Calculated properties

Crystal	Symmetry	System	Functional	Remark	Result
clean TiN(100) surface	-	reaction PhCOOH → C7H5O2* + H* (by O-H scission, with the H going to the surface's N; PhCOOH = benzoic acid), cell footprint 1.16 nm²	rev-vdW-DF2//r²SCAN+rVV10	not checked against measurements	reaction energy before product desorption, relative to the separated reactants -1.81 eV
amorphous InGaZnO4 (bare surface)	-	etch step *ZnF + HF(g) → *ZnF-F + H (on 1 O) (HF splitting its H-F bond; once the site has reacted with 1 HF), at a site with one Zn that starts bonded to F at 1.96, O at 1.96, O at 1.98 and O at 2.04 Å, 1.16 nm² cell	rev-vdW-DF2//r²SCAN+rVV10	not checked against measurements; one patch of a glass that a learned potential made; the reference surface relaxed to a lower form	ΔE_ads prior to reaction (< 0 when bound) -0.83 eV; ΔE_rxn from isolated reactants to product -0.74 eV
beta-Si3N4 (0001) (clean surface)	-	Al atom (bonded to 3 C, and to N of the surface) of intact adsorbed AlMe3, coverage = 0.67/nm2	HSE06 ΔSCF on r²SCAN+rVV10 geometries	not checked against measurements; the surface is metastable, as it has a lower form; at best metastable, as a reacted form is lower	Al 2p3/2 binding energy shift relative to Al bonded to 3 C in gas-phase trimethylaluminum 1.77 eV
CCO on Ir(211)	-	-	rev-vdW-DF2	this method missed its lab check	formation energy taking CH4(g), H2O(g) and H2(g) as reference states 2.63 eV
β-Ga2O3 (C2/m) with H on 1.67% of the O sites (9.5×10²⁰ cm⁻³)	-	periodic array of neutral dopants, site beside 3 Ga (1 of them tetrahedral), at the undoped r2SCAN lattice, site symmetry m, no spin-orbit coupling	HSE06 on r²SCAN geometries	not checked against measurements; another form is close in energy, and other methods may prefer it	electron–dopant scattering potential (rms matrix element × cell volume) for states 0.67 Å⁻¹ apart and 1.19 eV from the band edge 110 eV Å³
substitutional nitrogen impurity (N_O) in amorphous Ga2O3	-	Fermi level at the conduction-band minimum, relative to ½N2 and ½O2	HISS	a learned potential made the glass; not checked against measurements, and a related check on crystals missed	standard deviation of the site-dependent formation energy for the charge state q = +1 0.42 eV; standard deviation of the site-dependent formation energy for the charge state q = -1 0.33 eV
F in place of one Si atom 5.4 Å below the Si-terminated C49-TiSi2(021) surface	-	axes a < c < b	rev-vdW-DF2	this method missed its lab check on pure metals; the real surface would probably be partly covered by its own adatoms	F_Si defect formation energy with chemical potentials fixed by gas-phase HF minus ½ H2 for F and the elemental solid for Si 1.67 eV
non-defect Hf-O bond near the interface of a-SiO2 covered by a-HfO2	-	2.1 Å into the amorphous HfO2 from interface 1, total charge 0, reaction: among the atoms of Hf-O + H2O, a step that breaks Hf-O, Hf-O, Hf-O and O-H and forms Hf-O, Hf-O, Hf-O, Hf-O, Hf-O and O-H	r²SCAN+rVV10	one path at one site in one model; a more direct path may be much lower; not checked against measurements	apparent activation energy relative to the separated neutral site and gas-phase H2O 1.55 eV
MnP-type RhSi(011) slab with one Sb-for-Si substitution 2.6 Å from its Si-terminated surface	-	shortest axis b, longest axis c	RPBE on rescaled rev-vdW-DF2 geometries	the same calculation in rev-vdW-DF2 missed its lab check on pure metals	ΔE for host + SbH3(g) → host with Sb in place of one Si + 3/2 H2(g) + Si(s) 0.33 eV; energy of segregation from the corresponding site 4.2 Å deep to this site (negative if favorable) -0.06 eV
tantalum carbide TaC	Fm-3m	vacancy-mediated ruthenium diffusion, C-site substitutional–vacancy pair, vacancy also on the C site	optB86b-vdW on r²SCAN geometries	not checked against measurements; activation energies built on it missed their lab check	migration energy for three-dimensional diffusion 2.73 eV; peak energy of the highest impurity–vacancy exchange step, measured from the most strongly bound impurity–vacancy pair 1.56 eV
bimolecular oxidative-addition reaction between PtCl2(CO)(g) and HI(g) producing PtHCl2I(CO)(g)	-	-	transition-state theory with Eckart tunneling on ωB97M-V//ωB97X-D3(BJ)	this method missed its lab check on rates; overstated, as the saddle lies below the reactants; may be far slower at low pressure	log10 of the per-collision reaction probability at 100 °C in the high-pressure limit -0.2; log10 of the per-collision reaction probability at 200 °C in the high-pressure limit -0.8; log10 of the per-collision reaction probability at 300 °C in the high-pressure limit -1.3; log10 of the per-collision reaction probability at 400 °C in the high-pressure limit -1.6
H_i in a-In-Ga-Zn-O (In:Ga:Zn = 5:1:6)	-	q = -1, O–H group with O–Zn = 2.05 Å, O–In = 2.37, 2.41 Å, H···O = 2.22 Å to the next O	r2SCAN	a learned potential made the glass; this method's wavenumbers just missed their lab check	harmonic vibrational frequency of the O-H stretch 3666 cm^-1; R_O-H 0.970 Å; Bader charge on H 0.55 e